BaS2O7 (space group P-1) by DD-r²SCANH with spin-orbit coupling -> computed bandgap 10.57 eV
PbICl (space group Pnma) by HSEsol -> computed minimum direct band gap 3.51 eV, crystal density 6.74 g/cm^3, E_compound − E_competing phases 5 meV atom⁻¹
orthorhombic GeNCl (space group Pca2₁, #29) by r²SCAN+D4 -> E_f -0.61 eV per atom
orthorhombic lead bismuth oxyiodide (PbBiO₂I) (space group Pnma, #62) by HSE -> computed minimum direct band gap 2.96 eV